1. SiGe7 [P-4m2], -1% uniaxial strain along [110]: PET-OMAD-S (machine-learned potential) cell volume per atom 22.3 Å^3/atom
2. 15R-SiC [R3m]: MACE-MPA-0 (machine-learned potential) minimum optical phonon frequency ω_min at the Γ point (imaginary modes negative) 157.1 cm⁻¹
3. rhombohedral TaWTiC3 [R3]: PET-OMAD-S (machine-learned potential) minimum optical phonon frequency ω_min at the Γ point (imaginary modes negative) 164.9 cm⁻¹
4. PbMgSeTe [R3m], on the lattice of PbCdSeTe: r2SCAN0 computed minimum direct band gap 2.208 eV
5. half-Heusler NbRuSb: revPBE0 computed minimum direct band gap 2.979 eV
6. trigonal Ru2Ni [P-3m1], +2.4% biaxial (0001) strain at constant perpendicular cell length: DFT-r2SCAN density of electronic states g(E) within roughly 0.2 eV on either side of the Fermi level 1.409 states/eV per atom, mean magnitude of the group velocity on the Fermi surface 3.604 10⁵ m/s, direction-averaged ω_p 7.174 eV, ħω_p,ab 7.760 eV, Drude plasma energy ħω_p along the c axis 5.829 eV, mean ρ_0 × λ over crystal directions 4.575 10⁻¹⁶ Ω m²
7. TiIrAg2 [P4/mmm]: DFT-HSE06 computed energy band gap 0.00 eV
8. monoclinic CuAgBr2Cl2 [C2]: DFT (LDA) (remark: not the ground state; doubtful) E_mix (ref. AgBrCl and CuBrCl, both P2/m) 1.468 meV atom⁻¹
9. Sr2IrCu [R3m]: DFT (LDA) cell volume per atom 28.9 Å^3/atom
10. cubic Ba2NbSnO6 [Fm-3m]: MACE-MPA-0 (machine-learned potential) K_0 83 GPa
11. K3NaMoWO8 [P3m1]: DFT-r2SCAN (remark: doubtful) average electron effective mass 5.38 mₑ
12. Ti2HfC [P63/mmc]: OFR2 formation energy per atom -0.53 eV atom⁻¹
13. tetragonal cadmium gallium oxide [P-42m], (001)-plane biaxial strain: -1.2%: mBEEF cell volume per atom 14.2 Å^3/atom
14. tetragonal PdCu2In [P4/mmm]: vdW-DF3-opt1 formation energy per atom -0.19 eV atom⁻¹
15. trigonal TaWSe3Te [P3m1]: HSE06+D3(BJ) density of electronic states g(E) within roughly 0.2 eV on either side of the Fermi level 0.431 states/eV per atom
16. tetragonal Ti5Pd [P4/mmm]: DFT-r2SCAN unit cell dimension a 2.919 Å, c lattice constant 11.76 Å, mass per unit volume 5.729 g cm⁻³, mean nearest-neighbour distance 2.818 Å